DFT results

Formula  System  Theory  Remark  Length of the I–Sn bond [Å]  d(I–Zn_surf) [Å]  Height above the topmost non-hydrogen atom of the adsorbate-free surface [Å]
hydroxylated wz-ZnO(0001) (5.6 μ-OH nm⁻²)  I atom (in I3Sn; bonded to Sn, and to Zn of the surface; one of 2 alike) of the adsorbed product of the step O-H* + SnI4 → O-SnI3* + HI, θ = 0.92 nm⁻²  r²SCAN+rVV10  the slab has an unscreened polarization field; the product may have lower forms  3.05  2.72  1.3